First-principles data

Within TASK, lead bismuth oxide (Pb4Bi2O) [I4/mmm] (fixed Ca4Bi2O cell) is found to have an electronic density of states near the Fermi level (within about 0.2 eV) of 0.138 states/eV per atom. Within AM05, barium gold silicide (BaAu3Si) [Pm-3m] is found to have an electronic density of states near the Fermi level (within about 0.2 eV) of 0.339 states/eV per atom and an energy relative to the I4mm phase of 73.33 meV atom⁻¹. Within DFT-LDA, cesium lithium zinc fluoride (CsLiZnF6) [P312] (remark: doubtful: it relaxed to a cell whose proportions differ from the given one's by over 8%) is found to have an electronic density of states near the Fermi level (within about 0.2 eV) of 0.980 states/eV per atom. Within HSE06 hybrid DFT, intermetallic WNiCu2 [P4mm] is found to have an electronic density of states near the Fermi level (within about 0.2 eV) of 0.506 states/eV per atom, an average vF of 5.072 10⁵ m/s, a Hill-averaged shear modulus GH of 73.14 GPa, an aggregate Young's modulus Y (VRH) of 194.3 GPa, an elastic stiffness constant C11 of 360.1 GPa and an elastic stiffness constant C12 of 103.5 GPa. Within rVV10, TiTaNb2 [F-43m] is found to have an electronic density of states near the Fermi level (within about 0.2 eV) of 1.867 states/eV per atom and an average vF of 3.982 10⁵ m/s. Within DFT (PBEsol), intermetallic Mg2Y3Al [P-3m1] (fixed Mg2Y3In cell) is found to have an electronic density of states near the Fermi level (within about 0.2 eV) of 1.005 states/eV per atom, a direction-averaged Drude plasma frequency of 2.984 eV, an ab-plane unscreened plasma frequency of 3.027 eV, a free-carrier plasma energy in the c direction of 2.897 eV, a ρ0λ averaged over transport directions of 17.77 10⁻¹⁶ Ω m² and a basal-plane ρλ of 17.79 10⁻¹⁶ Ω m². NiBaPF [P4/nmm] (+1.6% (001) biaxial strain, out-of-plane dimension fixed) was studied in r2SCAN meta-GGA, where its electronic density of states near the Fermi level (within about 0.2 eV) equals 0.373 states/eV per atom, its strain energy equals 4.104 meV atom⁻¹ and its mean in-plane stress σ∥ (positive = tensile) equals 2.288 GPa. iron disilicide (FeSi2) [Fm-3m] ((111) biaxial strain, ε = +1%) was studied in r2SCAN-L, where its electronic density of states near the Fermi level (within about 0.2 eV) equals 0.886 states/eV per atom, its average vF equals 3.976 10⁵ m/s, its strain energy equals 1.449 meV atom⁻¹ and its mean in-plane stress σ∥ (positive = tensile) equals 1.980 GPa. Within DFT-LDA, calcium indium oxide (Ca3InO) [Pm-3m] is found to have an electronic density of states near the Fermi level (within about 0.2 eV) of 0.756 states/eV per atom. TaWSi2As2 [P4mm] was studied in r2SCAN+SOC, where its electronic density of states near the Fermi level (within about 0.2 eV) equals 0.263 states/eV per atom. Within SCAN, gold indium germanide (Au5InGe) [P4/mmm] is found to have an electronic density of states near the Fermi level (within about 0.2 eV) of 0.324 states/eV per atom. Within HSE12, barium strontium zinc silicide (BaSrZn2Si2) [P-3m1] (remark: doubtful: the k-mesh, or the interpolation on it, may be too coarse) is found to have an electronic density of states near the Fermi level (within about 0.2 eV) of 0.098 states/eV per atom. cerium zirconium palladium antimonide (CeZrPd2Sb2) [P-3m1] was studied in PBEsol+SOC (remark: not the ground state), where its electronic density of states near the Fermi level (within about 0.2 eV) equals 1.848 states/eV per atom, its maximum site-projected spin moment equals 0.451 μ_B and its largest orbital moment magnitude on any atom equals 0.598 μ_B. Within MS-B86bl, intermetallic Lu2NiZn [Amm2] is found to have an electronic density of states near the Fermi level (within about 0.2 eV) of 0.765 states/eV per atom and an average vF of 3.437 10⁵ m/s. intermetallic HfZrZnIn [P4mm] was studied in HSE06 hybrid DFT, where its electronic density of states near the Fermi level (within about 0.2 eV) equals 0.745 states/eV per atom and its average vF equals 3.384 10⁵ m/s. yttrium scandium carbide (Y4Sc2C3) [C2/m] was studied in DFT-LDA, where its electronic density of states near the Fermi level (within about 0.2 eV) equals 0.915 states/eV per atom. Within vdW-DF2, Sn2Ge4SiC [Fmm2] (under uniaxial strain of +1.6% in the [001] direction) is found to have an electronic density of states near the Fermi level (within about 0.2 eV) of 0.114 states/eV per atom, a strain energy of 1.232 meV atom⁻¹ and a longitudinal stress in uniaxial tension (+) or compression (−) of 1.074 GPa. Within BEEF-vdW, lutetium copper germanide (LuCuGe) [P63mc] is found to have an electronic density of states near the Fermi level (within about 0.2 eV) of 0.155 states/eV per atom. CaLaSe2 [R-3m] was studied in DFT (PBEsol), where its electronic density of states near the Fermi level (within about 0.2 eV) equals 0.418 states/eV per atom, its average vF equals 5.456 10⁵ m/s, its Hill-averaged shear modulus GH equals 34.83 GPa, its aggregate Young's modulus Y (VRH) equals 88.17 GPa, its elastic stiffness constant C11 equals 106.9 GPa and its elastic stiffness constant C12 equals 32.31 GPa. Within HISS, intermetallic MoRuNi2 [I4/mmm] is found to have an electronic density of states near the Fermi level (within about 0.2 eV) of 0.756 states/eV per atom and an average vF of 4.247 10⁵ m/s. Within vdW-DF2, intermetallic MgRhZn [Pm] is found to have an electronic density of states near the Fermi level (within about 0.2 eV) of 0.341 states/eV per atom. Within r2SCAN meta-GGA, molybdenum palladium silicide (Mo2PdSi3) [Amm2] is found to have an electronic density of states near the Fermi level (within about 0.2 eV) of 0.700 states/eV per atom. Within r2SCAN meta-GGA, GaAsTe2 [R-3m] is found to have an electronic density of states near the Fermi level (within about 0.2 eV) of 0.184 states/eV per atom and an average vF of 5.463 10⁵ m/s. Ti3W5 [Cmmm] was studied in DFT-LDA, where its electronic density of states near the Fermi level (within about 0.2 eV) equals 1.244 states/eV per atom.